DFT results

When a surface W atom (bonded to H and 10 W, and to C and Pt of the adsorbate; 0.1 Å above the adsorbate-free surface's top heavy atom) beside intact adsorbed Pt(MeCp)Me3 on bare W(110) (coverage 0.88 per nm²) is calculated with r²SCAN ΔSCF on r²SCAN+rVV10 geometries (remark: its lab check passed, but had no case like this; partly dissociated, with a bond stretched by over 18%; at best metastable, as a reacted form is lower), the W 4f7/2 binding energy (referenced to the Fermi level, calibrated to one measured line) is 31.43 eV, the W 4f7/2 binding energy shift relative to the substrate peak is 0.04 eV, the W 4f7/2 XPS shift due to initial-state effects, measured from the substrate's own peak is 0.16 eV and the ΔBE_final(W 4f7/2) vs. substrate peak is -0.12 eV.